Calculations on InGa2PAs2 in Imm2 with PET-OMAD-S (machine-learned potential) yield a mean κ<sub>lat</sub> (T = 300 K) of 18.94 W/m-K and a direction-averaged lattice contribution to the thermal conductivity at room temperature with every element isotopically pure of 19.10 W/m-K.
Calculations on Mg<sub>3</sub>Zn<sub>2</sub>O<sub>5</sub> in I4/mmm (strained +3.6% in shear between [001] and [100]) with PET-MAD-S 1.6+D3(BJ) (machine-learned potential) yield a mean κ<sub>lat</sub> (T = 300 K) of 13.93 W/m-K, a phonon thermal conductivity κ<sub>ph</sub> in the plane normal to c at room temperature of 15.94 W/m-K and a direction-averaged lattice contribution to the thermal conductivity at room temperature with every element isotopically pure of 14.31 W/m-K.
With PET-MAD-S 1.6 (machine-learned potential), we obtain for AlSiCN in P3m1 (under 8 GPa) a mean κ<sub>lat</sub> (T = 300 K) of 332.0 W/m-K, a phonon thermal conductivity κ<sub>ph</sub> in the plane normal to c at room temperature of 364.1 W/m-K, a lattice thermal conductivity parallel to c (300 K) of 267.9 W/m-K and a direction-averaged lattice contribution to the thermal conductivity at room temperature with every element isotopically pure of 343.0 W/m-K.
Calculations on InAlSb2 in P3m1 (-1.5% biaxial strain in the (0001) plane) with PET-OMat-S (machine-learned potential) yield a mean κ<sub>lat</sub> (T = 300 K) of 10.80 W/m-K, a phonon thermal conductivity κ<sub>ph</sub> in the plane normal to c at room temperature of 11.46 W/m-K, a lattice thermal conductivity parallel to c (300 K) of 9.486 W/m-K and a direction-averaged lattice contribution to the thermal conductivity at room temperature with every element isotopically pure of 10.88 W/m-K.
With PET-OMAD-S (machine-learned potential), we obtain for Mg<sub>2</sub>ZnO<sub>3</sub> in P-6m2 a mean κ<sub>lat</sub> (T = 300 K) of 22.23 W/m-K, a phonon thermal conductivity κ<sub>ph</sub> in the plane normal to c at room temperature of 18.52 W/m-K, a lattice thermal conductivity parallel to c (300 K) of 29.66 W/m-K and a direction-averaged lattice contribution to the thermal conductivity at room temperature with every element isotopically pure of 23.00 W/m-K.
Calculations on GaAl<sub>5</sub>P<sub>6</sub> in P-4m2 with PET-OMat-S (machine-learned potential) yield a mean κ<sub>lat</sub> (T = 300 K) of 44.29 W/m-K, a phonon thermal conductivity κ<sub>ph</sub> in the plane normal to c at room temperature of 50.84 W/m-K, a lattice thermal conductivity parallel to c (300 K) of 31.19 W/m-K and a direction-averaged lattice contribution to the thermal conductivity at room temperature with every element isotopically pure of 44.84 W/m-K.
Calculations on CuAu-ordered GaAlAs2 in P-4m2 with PET-MAD-S 1.6 (machine-learned potential) yield a mean κ<sub>lat</sub> (T = 300 K) of 40.14 W/m-K, a phonon thermal conductivity κ<sub>ph</sub> in the plane normal to c at room temperature of 41.71 W/m-K, a lattice thermal conductivity parallel to c (300 K) of 37.00 W/m-K and a direction-averaged lattice contribution to the thermal conductivity at room temperature with every element isotopically pure of 40.89 W/m-K. As measured, Al0.5Ga0.5As (alloy, F-43m) has a thermal conductivity of 11 W/(m K) (alloy).
With PET-MAD-S 1.6+D3(BJ) (machine-learned potential), we obtain for HgZnSe<sub>2</sub> in P-4m2 (under 3 GPa) a mean κ<sub>lat</sub> (T = 300 K) of 1.039 W/m-K, a phonon thermal conductivity κ<sub>ph</sub> in the plane normal to c at room temperature of 1.233 W/m-K, a lattice thermal conductivity parallel to c (300 K) of 0.652 W/m-K and a direction-averaged lattice contribution to the thermal conductivity at room temperature with every element isotopically pure of 1.045 W/m-K.
With PET-OMAD-S (machine-learned potential), we obtain for wurtzite BeO in P63mc (+1.8% shear strain between [11-20] and [0001]) a mean κ<sub>lat</sub> (T = 300 K) of 319.5 W/m-K, a phonon thermal conductivity κ<sub>ph</sub> in the plane normal to c at room temperature of 320.0 W/m-K, a lattice thermal conductivity parallel to c (300 K) of 318.5 W/m-K and a direction-averaged lattice contribution to the thermal conductivity at room temperature with every element isotopically pure of 325.7 W/m-K. When unstrained BeO (P63mc) is measured, the thermal conductivity is 272 W/(m K) (ceramic, 300 K, 2% porosity). When unstrained BeO (bromellite, P63mc) is measured, the thermal conductivity is 370 W/(m K) (in the basal plane). When unstrained BeO (wurtzite, P63mc) is measured, the thermal conductivity is 260 W/(m K).
Calculations on In<sub>4</sub>BiSb<sub>3</sub> in P-43m with PBEsol yield a mean κ<sub>lat</sub> (T = 300 K) of 5.425 W/m-K and a direction-averaged lattice contribution to the thermal conductivity at room temperature with every element isotopically pure of 5.433 W/m-K.
Calculations on ScAlN<sub>2</sub> in R3m (under 12 GPa) with PET-OMAD-S (machine-learned potential) yield a mean κ<sub>lat</sub> (T = 300 K) of 86.23 W/m-K, a phonon thermal conductivity κ<sub>ph</sub> in the plane normal to c at room temperature of 102.4 W/m-K, a lattice thermal conductivity parallel to c (300 K) of 53.97 W/m-K and a direction-averaged lattice contribution to the thermal conductivity at room temperature with every element isotopically pure of 86.31 W/m-K.
With r2SCAN, we obtain for CuAu-ordered GaAlN2 in P-4m2 (remark: doubtful: two programs disagree under PBEsol) a mean κ<sub>lat</sub> (T = 300 K) of 147.2 W/m-K and a lattice thermal conductivity parallel to c (300 K) of 118.4 W/m-K.
With PET-MAD-S 1.6 (machine-learned potential), we obtain for Ga<sub>2</sub>BN<sub>2</sub>P in Imm2 (uniaxially strained by +2% along [001]) a mean κ<sub>lat</sub> (T = 300 K) of 70.75 W/m-K and a direction-averaged lattice contribution to the thermal conductivity at room temperature with every element isotopically pure of 76.02 W/m-K.
Calculations on Sc<sub>3</sub>InGaN<sub>5</sub> in R3m with r2SCAN (remark: doubtful) yield a mean κ<sub>lat</sub> (T = 300 K) of 6.823 W/m-K, a lattice thermal conductivity parallel to c (300 K) of 3.861 W/m-K and a direction-averaged lattice contribution to the thermal conductivity at room temperature with every element isotopically pure of 6.844 W/m-K.
With r2SCAN, we obtain for CdCN<sub>2</sub> in R-3m a mean κ<sub>lat</sub> (T = 300 K) of 7.393 W/m-K and a direction-averaged lattice contribution to the thermal conductivity at room temperature with every element isotopically pure of 7.459 W/m-K.
With PET-OMAD-S (machine-learned potential), we obtain for Ba<sub>2</sub>GeO<sub>4</sub> in I4/mmm a mean κ<sub>lat</sub> (T = 300 K) of 5.290 W/m-K, a phonon thermal conductivity κ<sub>ph</sub> in the plane normal to c at room temperature of 6.196 W/m-K, a lattice thermal conductivity parallel to c (300 K) of 3.477 W/m-K and a direction-averaged lattice contribution to the thermal conductivity at room temperature with every element isotopically pure of 5.307 W/m-K.
With r2SCAN, we obtain for CsNa2BN2 in I4/mmm a mean κ<sub>lat</sub> (T = 300 K) of 2.858 W/m-K, a phonon thermal conductivity κ<sub>ph</sub> in the plane normal to c at room temperature of 3.190 W/m-K, a lattice thermal conductivity parallel to c (300 K) of 2.195 W/m-K and a direction-averaged lattice contribution to the thermal conductivity at room temperature with every element isotopically pure of 2.856 W/m-K.
Calculations on Ga<sub>8</sub>Sb<sub>7</sub>As in F-43m with r2SCAN yield a mean κ<sub>lat</sub> (T = 300 K) of 24.03 W/m-K and a direction-averaged lattice contribution to the thermal conductivity at room temperature with every element isotopically pure of 24.48 W/m-K.
Calculations on HgZnTe<sub>2</sub> in P-4m2 with r2SCAN yield a mean κ<sub>lat</sub> (T = 300 K) of 1.795 W/m-K, a phonon thermal conductivity κ<sub>ph</sub> in the plane normal to c at room temperature of 2.042 W/m-K, a lattice thermal conductivity parallel to c (300 K) of 1.302 W/m-K and a direction-averaged lattice contribution to the thermal conductivity at room temperature with every element isotopically pure of 1.811 W/m-K.
Calculations on Al<sub>2</sub>B<sub>3</sub>N<sub>5</sub> in Imm2 with PET-OMAD-S+D3(BJ) (machine-learned potential) yield a mean κ<sub>lat</sub> (T = 300 K) of 109.8 W/m-K and a direction-averaged lattice contribution to the thermal conductivity at room temperature with every element isotopically pure of 113.8 W/m-K.
Calculations on InGaP<sub>2</sub> in P-4m2 (2/2 superlattice) with PBEsol yield a mean κ<sub>lat</sub> (T = 300 K) of 33.12 W/m-K, a phonon thermal conductivity κ<sub>ph</sub> in the plane normal to c at room temperature of 36.54 W/m-K, a lattice thermal conductivity parallel to c (300 K) of 26.28 W/m-K and a direction-averaged lattice contribution to the thermal conductivity at room temperature with every element isotopically pure of 34.02 W/m-K.
With PET-MAD-S 1.6 (machine-learned potential), we obtain for Mg<sub>4</sub>ZnO<sub>5</sub> in I4/m (+0.5% (100) biaxial strain) a mean κ<sub>lat</sub> (T = 300 K) of 14.79 W/m-K, a phonon thermal conductivity κ<sub>ph</sub> in the plane normal to c at room temperature of 14.04 W/m-K, a lattice thermal conductivity parallel to c (300 K) of 16.30 W/m-K and a direction-averaged lattice contribution to the thermal conductivity at room temperature with every element isotopically pure of 15.21 W/m-K.
With PET-OMAD-S (machine-learned potential), we obtain for ZrGeO<sub>4</sub> in I4<sub>1</sub>/amd a mean κ<sub>lat</sub> (T = 300 K) of 13.58 W/m-K, a phonon thermal conductivity κ<sub>ph</sub> in the plane normal to c at room temperature of 12.48 W/m-K, a lattice thermal conductivity parallel to c (300 K) of 15.78 W/m-K and a direction-averaged lattice contribution to the thermal conductivity at room temperature with every element isotopically pure of 13.82 W/m-K.
With PET-OMat-S (machine-learned potential), we obtain for rock-salt CaSe in Fm-3m a mean κ<sub>lat</sub> (T = 300 K) of 13.05 W/m-K and a direction-averaged lattice contribution to the thermal conductivity at room temperature with every element isotopically pure of 14.17 W/m-K.